We ran r²SCAN on AgLaSi₂ (No. 11) and found that its field gradient Vzz (La) is 3.79 ×10²¹ V/m², its field gradient's asymmetry (La) is 0.70, its quadrupole coupling size (La) is 18.9 MHz, its highest NQR line (La) is 3.83 MHz, its field gradient Vzz (Ag) is 5.90 ×10²¹ V/m² and its field gradient's asymmetry (Ag) is 0.68. We ran r²SCAN + spin-orbit coupling on SnS (No. 160) and found that its valence spin splitting is 130 meV and its conduction spin splitting is 160 meV.